The band of the bend of OH bonded to Si (mixed with the bend of OH bonded to Ge; the higher in wavenumber of 2 such; one mode per cell) at the reacting site before the step Ge-O-H* + HfCl4 → Ge-O-HfCl3* + HCl (earlier: GeCl4 binds at O-H and loses Cl as HCl, then H2O replaces the grafted group's Cl with OH, releasing HCl (three times)) on Q³ α-cristobalite SiO2(101) surface (4.9 SiOH nm⁻²) (1.6 nm² cell) was studied in PBEsol (remark: not checked against measurements), where its out-of-plane IR intensity per cell equals 5.7 km/mol.